Q: What does DFT-PBEsol give for randomly placed Ir atoms on Al sites in Al in Fm-3m (2.9 per 100 lattice sites)?
A: The smallest nearest-neighbour separation between iridium atoms is 3.09 angstrom, the d_min(Ir–Al) is 2.63 angstrom and the smallest nearest-neighbour separation between aluminum atoms is 2.64 angstrom.